With r2SCAN on HSE06 geometries, we obtain for Ga-site Li complexed with Ga-site Mn in GaN (charge 0, spin 1, about Cs symmetry, nucleus: Ga with 4 N at 1.92 to 2.00 Å, 3.18 Å from the atom with the most spin, mean of 2 alike) (remark: the isotropic part lacks core polarization; in a test radical the isotropic part was over 25% off the all-electron value) an isotropic ⁶⁹Ga hyperfine coupling a of 36.5 MHz and an axial ⁶⁹Ga hyperfine coupling b (A∥ = a + 2b) of 2.55 MHz.